First-principles data

| Crystal | Symmetry | Functional | Bulk modulus [GPa] |
|---|---|---|---|
| BaSrAgP | F-43m | DFT-PBEsol | 42 |